Calculated properties

compound & symmetry & case & functional & volume [Å³/atom] \\
\hline
monoclinic Ga2Sb2Te5Se & #8 & - & r2SCAN+D3(BJ) & 32 \\
orthorhombic MgRuO4 & #30 & +0.8% (001) biaxial strain & r2SCAN-L & 11 \\
Rb3KBr4F4 & Amm2 & - & HSE06 & 27 \\
orthorhombic Na4Au2PSb & #38 & - & HSE06 & 24 \\